crystal, space group, method, cell volume per atom [A^3/atom]
trigonal NbSe2Te2W, "P3m1, No. 156", rVV10, 24.8